Calculated properties

| Compound | Symmetry | System | Theory | Remark | Result |
|---|---|---|---|---|---|
| diffusion of the Si vacancy along the coincidence interface of tetragonal MoSi2(110) with Ti-terminated TiN(111) | - | matched at 4:9 surface cells, rotated by 0.1°, TiN strained by 0.9% and 0.6% | RPBE | the same calculation in r2SCAN missed its lab check; an idealized interface | segregation energy relative to the same defect in bulk MoSi2 (negative = favourable) -1.32 eV |
| amorphous In-Ga-Zn-O (In:Ga:Zn = 1:3:6) | - | Ga atom (bonded to 4 O; 3.89 Å from the defect) at interstitial H (charge -1; as a hydroxyl; nearest metals Zn at 2.3 Å, Zn at 2.4 Å, Ga at 2.4 Å, Zn at 2.7 Å and Zn at 2.9 Å) | HSE06 on r2SCAN geometries | such values missed their lab check; a learned potential made the glass; metals trap two of the electrons, and in HSE06 such forms are almost never as stable as charge +1 | gallium-71 quadrupolar coupling C_Q 24.5 MHz |
| orthorhombic TiOsGe | Ima2, No. 46 | r2SCAN structure, axes c < a < b | DFT (r2SCAN) | - | areal ballistic conductance for transport normal to the (001) plane 0.118 ×10¹⁵ S/m²; areal ballistic conductance for transport normal to the (100) plane 0.205 ×10¹⁵ S/m²; areal ballistic conductance for transport normal to the (010) plane 0.102 ×10¹⁵ S/m²; areal ballistic conductance for transport normal to the (110) plane 0.192 ×10¹⁵ S/m²; areal ballistic conductance for transport normal to the (101) plane 0.169 ×10¹⁵ S/m²; areal ballistic conductance for transport normal to the (011) plane 0.121 ×10¹⁵ S/m² |
| clean Ru(0001) | - | bis(ethylcyclopentadienyl)ruthenium adsorbed on a full inhibitor layer of benzenethiol (bound by PhSH → C6H5* + S* + ½ H2; 1.9 per nm²), less one molecule per cell,, 1.57 nm² cell | optB88-vdW//r2SCAN+rVV10 | not checked against measurements; the inhibitors move aside, over an unknown barrier | molecular ΔE_ads (negative for binding) -1.52 eV |
| wurtzite Al0.67Sc0.33N with B on 4.17% of the cation sites | - | stress-free, one quasi-random Al30Sc16B2N48 cell | r2SCAN+rVV10 | - | calculated density 3.390 g/cm³; effective polar phonon wavenumber perpendicular to c 607 cm^-1; ω_eff,∥ of the polar phonons (∥ c) 462 cm^-1 |
| hydroxylated m-ZrO2(-111) with 4.5 bridging OH/nm² | - | reaction [C6H6N]* + Hf(NMe2)4 → NMe2* + [C6H6N]Hf(NMe2)3* (Hf(NMe2)4 = tetrakis(dimethylamido)hafnium) at a full inhibitor layer of aniline (bound by aniline + OH* → C6H6N* + H2O; 2.3 per nm²), 1.33 nm² cell, gas at 10 Pa | transition-state theory on rev-vdW-DF2//r2SCAN+rVV10 | not checked against measurements; from a constrained structure, not a true saddle; the top may be a constrained point on the way into the layer; with estimated vibrations | log10 of the surface reaction rate constant relative to the adsorbed state, k in s⁻¹, T = 250 °C 2.4 |
| bare ruthenium (0001) substrate compared with a beta-Si3N4 (0001) substrate exposing 6.0 OH and 6.0 NH sites per nm² | - | initial uptake of bis(ethylcyclopentadienyl)ruthenium after the inhibitor bis(dimethylamino)dimethylsilane (100 Pa; a layer with a one-molecule gap in each cell wherever it stays), precursor at 10 Pa | transition-state theory on optB88-vdW//r2SCAN+rVV10 (no better than guessing on published processes) | r2SCAN+rVV10 missed its lab check on sticking probabilities; first steps on ideal surfaces, not a film's selectivity; the limits are for a further step that takes 1 s or no time; the slab has a lower form; this approach missed its lab check on selectivity; uptake on Ru(0001) may be too high; uptake on hydroxylated Si3N4 is rough | lower bound on log10 of the Ru(0001):hydroxylated Si3N4 uptake-rate ratio at 150 °C 0.0; upper-bound log₁₀ uptake-rate ratio, Ru(0001)/hydroxylated Si3N4, at 150 °C 15.8 |
| gas-phase ion-pair formation e⁻ + YH(OMe)2 → YH(OMe)⁺ + OCH3⁻ + e⁻ | - | - | CCSD(T)//ωB97X-D3(BJ) | not checked against measurements | minimum energy thermochemically required for the reaction at 0 K 9.25 eV |